DFT results

1. gas-phase reaction Al(CH3CH(CH2)CH3)2Cl → Al(CH3CH(CH2)CH3)2 + Cl: RPBE//PBE0-D3(BJ) (remark: not checked against measurements) ΔH_rxn at 298 K 477.5 kJ mol⁻¹
2. the gas-phase reaction AsH2(OEt) → AsH2(OH) + C2H4: r2SCAN-D4//PBE0-D3(BJ) (remark: not checked against measurements) heat of reaction at 298 K (ΔH, negative if exothermic) 75.1 kJ mol⁻¹